DFT results

Calculations on VO (vanadium(II) oxide) (space group R-3m) with HSE06 yield a lowest optical phonon at the zone centre (negative if imaginary) of 348.2 cm⁻¹.

With PET-MAD-S 1.6 (machine-learned potential), we obtain for Rb2CdF4 (space group I4/mmm) a lowest optical phonon at the zone centre (negative if imaginary) of 58.16 cm⁻¹.

Calculations on AuSnSb (space group Pmn21) with PBEsol (remark: without LO-TO splitting) yield a highest zone-center phonon of 167 cm-1.

Calculations on Cd2HgZnSTe3 (space group Amm2) with Stillinger-Weber (force field) yield a volume of 29.8 Å³/atom.

With DD-r2SCANH, we obtain for Hf2SnS4Se2 (space group P-3m1) (applied [0001]–[1-100] shear of +5.4%) a calculated band gap of 1.48 eV.

Calculations on Cu4P (space group I4/m) with PBEsol (remark: without LO-TO splitting) yield a highest zone-center phonon of 230 cm-1.

With PBEsol, we obtain for BaSr2Tl3Sn3H3 (space group R3) a lowest optical phonon at the zone centre (negative if imaginary) of 38.01 cm⁻¹.

Calculations on SnGe (space group Pmna) with HSEsol (remark: doubtful: the k-mesh, or the interpolation on it, may be too coarse) yield a density of states within about 0.2 eV of the Fermi level of 0.033 states/eV per atom.